{"formula": "the reaction CH2CC* + O* → CHCC* + OH* on Ru(0001)", "xc": "harmonic transition-state theory on rev-vdW-DF2", "remark": "this method missed its lab check on barriers", "log10 of the forward rate constant in s⁻¹ (200 °C, per site at unit coverages)": -3.9, "log10 of the forward rate constant in s⁻¹ (300 °C, per site at unit coverages)": -0.9, "log10 of the forward rate constant in s⁻¹ (400 °C, per site at unit coverages)": 1.2, "log10 of the backward rate constant in s⁻¹ (300 °C, per site at unit coverages)": 4.8}